Formula; Space group; Case; Method; Closest nickel–antimony distance, charge state 0 [angstrom]; Ni off-site displacement, q = 0 [angstrom]; Closest nickel–antimony distance, charge state -1 [angstrom]; Ni off-site displacement, q = -1 [angstrom]; Closest nickel–antimony distance, charge state -2 [angstrom]; Ni off-site displacement, q = -2 [angstrom]
GaAlSb2; P-4m2; Ni on Ga's site, an ordered alloy; DFT-HSE06; 2.55; 0.12; 2.57; 0.13; 2.53; 0.08